DFT results

Formula  Space group  System  Theory  Remark  Result
excess Mn atom in non-crystalline Si₂N₂O  -  charge state 0, averaged over cells  r²SCAN  a learned potential made the glass; charge or spin leaves the guest in some cells; an electronic state is unsure  Bader charge of Mn (at the transition state of migration) 1.18 e; net spin moment (at the transition state of migration) 5 μB; distance from Mn to its nearest atom (at the transition state of migration) 2.12 Å; strain energy of the glass (at the transition state of migration) 3.74 eV
TiTaN2  I41/amd  interstitial Mn, an ordered alloy  r²SCAN  -  Bader charge of Mn 0.34 e; magnetic moment of Mn 0 μB; relaxation volume 16.8 Å³; shortest Mn-N distance 1.86 Å; shortest Mn-Ti distance 1.95 Å
NbN  P-6m2  Mn on N's site  r²SCAN  -  Bader charge of Mn -0.59 e; magnetic moment of Mn 0 μB; relaxation volume 10.0 Å³; shortest Mn-N distance 2.10 Å; shortest Mn-Nb distance 2.24 Å
RuSi  Pm3̄m  vacancy-assisted Mn migration, replacing ruthenium, with a ruthenium-site vacancy as its partner  r²SCAN  -  Bader charge of Mn (at the transition state) -0.08 e; magnetic moment of Mn (at the transition state) 0 μB; relaxation volume (at the transition state) -1.1 Å³; shortest Mn-Si distance (at the transition state) 2.27 Å; shortest Mn-Ru distance (at the transition state) 2.89 Å
Mo₃Si  Pm3̄n  Mn_{Si}  r²SCAN  -  Bader charge of Mn 0.19 e; magnetic moment of Mn 3.28 μB; relaxation volume 2.3 Å³; shortest Mn-Mo distance 2.75 Å
IrAl  Pm3̄m  vacancy-assisted Mn migration, replacing iridium, with an iridium-site vacancy as its partner  r²SCAN  -  Bader charge of Mn (at the transition state) -1.32 e; magnetic moment of Mn (at the transition state) 0 μB; relaxation volume (at the transition state) -1.6 Å³; shortest Mn-Al distance (at the transition state) 2.25 Å